* monoclinic Ni₂PdPtSi₄ [#6], biaxially strained by -1.2% in the (010) plane: PET-OMat-S (machine-learned potential) energy relative to the unstrained structure 1.924 meV atom⁻¹, mean in-plane stress (negative in compression) -1.848 GPa
* orthorhombic ordered CdSe₀.₅S₀.₂₅Te₀.₂₅ [#25], uniaxial strain ∥ [100]: -3%: PBE energy relative to the unstrained structure 3.991 meV atom⁻¹, σ (uniaxial, tension positive) -1.327 GPa
* Zr7P4O8 [P-1], +1.5% uniaxial strain along [010], other dimensions held: r²SCAN energy relative to the unstrained structure 1.602 meV atom⁻¹, σ (uniaxial, tension positive) 2.342 GPa
* orthorhombic NbIr₂BiS₈ [#31], biaxially strained by -1% in the (001) plane: r2SCAN+D3(BJ) energy relative to the unstrained structure 2.656 meV atom⁻¹, mean in-plane stress (negative in compression) -2.099 GPa
* CuAu-I Ga₀.₅Al₀.₅As, uniaxial strain ∥ [100]: +1.5%: MACE-MPA-0 (machine-learned potential) energy relative to the unstrained structure 1.537 meV atom⁻¹, σ (uniaxial, tension positive) 1.381 GPa
* monoclinic SnCu₂S₃ [#9], biaxially strained by -1.2% in the (001) plane: r²SCAN energy relative to the unstrained structure 2.757 meV atom⁻¹, mean in-plane stress (negative in compression) -1.718 GPa
* zinc-blende AlP [#216], biaxially strained by +2% in the (111) plane: vdW-DF2 energy relative to the unstrained structure 9.126 meV atom⁻¹, mean in-plane stress (negative in compression) 3.209 GPa
* 2H-WSSe, +1.5% shear, axes [11̄00] and [112̄0]: GFN1-xTB (tight binding) energy relative to the unstrained structure 1.036 meV atom⁻¹, τ_shear 1.245 GPa